wurtzite AlN (P63mc), Ir on Al's site, charge -1, 3 unpaired electrons, no free-carrier scattering, 1e20 defects/cm³ by r2SCAN + T-matrix and Boltzmann transport (remark: this method missed its lab check on dopants that give free carriers; leaves out scattering by the defect's spin or reorientation) → mean rate of pure mass-difference scattering of phonons by defects at 2 THz 8.2 ns⁻¹, mean rate of pure mass-difference scattering of phonons by defects at 3 THz 160 ns⁻¹, mean rate of pure mass-difference scattering of phonons by defects at 4 THz 530 ns⁻¹, mean rate of pure mass-difference scattering of phonons by defects at 6 THz 86 ns⁻¹, mean rate of pure mass-difference scattering of phonons by defects at 8 THz 56 ns⁻¹, mean rate of pure mass-difference scattering of phonons by defects at 12 THz 76 ns⁻¹